At the HSE level, a sheet of Sn6MgZnO8 (+4% biaxial strain in its plane) shows a theoretical bandgap energy of 3.31 eV.
At the revPBE level, tetragonal Ge₂PbTa (P4̄m2) shows an electronic DOS in a window of about ±0.2 eV centered on the Fermi energy of 0.612 states/eV per atom and a mean Fermi speed of 4.756 10⁵ m/s.